Simulation summary

crystal & system & functional & remark & shortest bond length O-H [Å] & longest bond length O-H [Å] & bond length O-Zn [Å] & shortest hydrogen-bond length from H to its acceptor (donated to O) [Å] \\
\hline
hydroxylated wurtzite ZnO(0001), with 5.6 bridging OH per nm² & surface O atom (bonded to 2 H and Zn; donating 2 H bonds to O; 0.6 Å above the adsorbate-free surface's top heavy atom) beside reacted iPrOH (split into C3H7O (on Zn) and H (on O)), coverage 0.92 per nm² & r2SCAN+rVV10 & the slab has an unscreened polarization field; other products may be lower & 0.99 & 1.03 & 2.03 & 1.53 \\